First-principles data

crystal, space group, method, result
ordered Si0.5Ge0.5, #194, GFN1-xTB (tight binding), density of states within about 0.2 eV of the Fermi energy 0.460 states/eV per atom; mean Fermi speed 6.459 10⁵ m/s; ΔE relative to Pm 381.7 meV per atom
TaSbS5, #107, DFT-PBE, density of states within about 0.2 eV of the Fermi energy 0.454 states/eV per atom